Computed values

Compound & Symmetry & Theory & Optical absorption coefficient for vertical transitions at a wavelength of 589 nm [per μm] & Maximum theoretical PV efficiency for a 0.5-micrometer-thick absorber (direct absorption only) [%] \\
\hline
Hf3 Pt3 Sb4 & I$\bar{4}$3d, no. 220 & r2SCAN shifted to the HSE06 gap & 47 & 23.0 \\
O3 Pu2 & Ia$\bar{3}$, no. 206 & r2SCAN shifted to the HSE06 gap & 32 & 30.8 \\
Nb1 Se4 Tl3 & I$\bar{4}$3m, no. 217 & r2SCAN+rVV10 shifted to the HSE06 gap & 0.00 & 10.1 \\
As4 Se8 Si1 & F$\bar{4}$3m, no. 216 & r2SCAN+rVV10 shifted to the HSE06 gap & 20 & 13.7 \\
F6 Fr2 Nb1 Rb1 & Fm$\bar{3}$m, no. 225 & r2SCAN shifted to the HSE06 gap & 0.00 & 0.1 \\
half-Heusler ZrPtSn & - & r2SCAN shifted to the HSE06 gap & 0.00 & 10.1 \\
F5 Nb2 & Im$\bar{3}$m, no. 229 & r2SCAN shifted to the HSE06 gap & 0.81 & 8.5 \\
Sr2AgSb & Fm-3m & r2SCAN+rVV10 shifted to the HSE06 gap & 27 & 4.1 \\
Fe1 I1 K2 O6 & Fm$\bar{3}$m, no. 225 & r2SCAN shifted to the HSE06 gap & 0.00 & 11.3 \\
Mn15O20Br6 & Fm-3m & r2SCAN+U shifted to the HSE06 gap & 19 & 24.9 \\
ordered Mg$_{0.75}$Hg$_{0.25}$Se & P$\bar{4}$3m, no. 215 & r2SCAN+rVV10 shifted to the HSE06 gap & 0.00 & 15.1 \\
Cu1 La1 O3 & Pm$\bar{3}$m, no. 221 & r2SCAN shifted to the HSE06 gap & 0.00 & 10.6 \\
Pt2 S7 Y2 & Fd$\bar{3}$m, no. 227 & r2SCAN shifted to the HSE06 gap & 15 & 27.5 \\
Co5 Ga1 S8 & F$\bar{4}$3m, no. 216 & r2SCAN shifted to the HSE06 gap & 38 & 18.1 \\
Br6 Cs1 Ru1 & F$\bar{4}$3m, no. 216 & r2SCAN+rVV10 shifted to the HSE06 gap & 31 & 25.4 \\
B1 Li1 Si1 & F$\bar{4}$3m, no. 216 & r2SCAN shifted to the HSE06 gap & 0.00 & 0.3 \\